CsTe in #55, Ba_Cs defect, 6.25% Ba; B1WC (remark: doubtful: the k-mesh, or the interpolation on it, may be too coarse); theoretical occupied-unoccupied gap: 0.451 eV
GdPtSi in #109, (110) face, 7.2 Å film; r2SCAN; electron work function: 3.85 eV
KAg2PSe4 in #121, (100) face, 13.7 Å film; HISS; IP: 5.54 eV
Pt4CuSn in #12, (100) face, 6.6 Å film; PBEsol; electron work function: 5.20 eV
cubic CaSiO3 perovskite in Pm-3m; TPSSh; theoretical largest gap near E_F: 5.329 eV; theoretical occupied-unoccupied gap: 5.329 eV
KNa2P in Pmmn, (010) surface, 6.4 Å film; vdW-DF3-opt2; theoretical band gap E_g: 0.35 eV
HfTi3C2 in #194; HSE06; electronic DOS in a window of about ±0.4 eV centered on the Fermi energy: 0.410 states/eV per atom
Sr3HfFe2O9 in #164, Ru_Fe defect, 1 in 6; PBEsol+U (remark: doubtful: the cells may differ in a second way, such as a distortion that only some of them made, so their differences needn't come from the stated change); maximum atom-resolved spin moment: 3.920 μB
Cu6BiAsS8 in #216; r2SCAN; ΔE_f: -0.27 eV/atom
La5Ru2Sn in Fmmm, neutral O interstitial, 32-atom cell; LDA; electronic DOS in a window of about ±0.4 eV centered on the Fermi energy: 0.800 states/eV per atom
PtPdTe2Se2 in Pc, neutral Pt vacancy, 24-atom cell, from the pure elements; r2SCAN+SOC (remark: doubtful: it includes the strain energy of another functional's geometry); formation energy E_f: 0.45 eV
CsIBr2 (cesium dibromoiodate(I)) in #166, (11-20) face, 16.1 Å film; r2SCAN; theoretical band gap E_g: 2.08 eV
Ti6CN2O3 in P-1, neutral Ti vacancy (next to 1 C, 2 N and 3 O), 36-atom cell, from the pure elements; PBEsol (remark: doubtful: it relaxed to a cell whose proportions differ from the given one's by over 8%); formation energy E_f: 2.05 eV
ScAl5N6 in #157, (10-10) face, 14.3 Å film; HLE16; theoretical band gap E_g: 3.98 eV
YFeGe2 in #166, V_Y (q = 0) defect, 32-atom cell; PBEsol+DMFT (remark: not the ground state); largest long-lived d-shell local moment in the paramagnetic state: 1.491 μB; largest instantaneous d-electron local moment: 2.173 μB
Hg2Mo2O7 in #13, Zn_Hg defect, 1 in 8; r2SCANh; theoretical largest gap near E_F: 2.979 eV; theoretical occupied-unoccupied gap: 2.979 eV
AlInGe2O7 in #74; HSE06; mean Al–neighbor distance (2 nearest neighbors): 1.930 Å
Rb2FeSe2O6 in #166, Fe_Se (q = 0) defect, 44-atom cell, from the pure elements; MS0 (remark: doubtful: it includes the strain energy of another functional's geometry); formation energy E_f: -1.49 eV
CrB4 (chromium tetraboride) in #71; AM05; electronic DOS in a window of about ±0.4 eV centered on the Fermi energy: 0.128 states/eV per atom
La4Cu2O in #139, V_O (q = 0) defect, 35-atom cell; r2SCAN; average outward displacement of the defect's nearest neighbors: 0.038 Å; maximum host-atom displacement Δr_max: 0.119 Å
MgCd2Zn2Se5 in R3m, neutral Cd vacancy (site 1 of 2), 40-atom cell; r2SCAN; average outward displacement of the defect's nearest neighbors: -0.201 Å; maximum host-atom displacement Δr_max: 0.216 Å
CuNi2AlTe4 in #82; PET-OMat-S (machine-learned potential); aggregate shear-wave velocity V_S: 1.288 km s⁻¹; Debye temperature from elastic constants: 147.9 K
TeO2 (tellurium(IV) oxide) in #15, Bi_Te defect, 1 in 8; HSE06; theoretical largest gap near E_F: 3.545 eV; theoretical occupied-unoccupied gap: 0.000 eV; vs expt.: undoped TeO2 (α, P41212): optical gap = 3.75 eV
Li2H6SO3 in #38; SG4 (remark: doubtful: it includes the strain energy of another functional's geometry); alloy formation enthalpy from the C2/m parent compounds LiH3O2 and LiH3S2: 7.359 meV per atom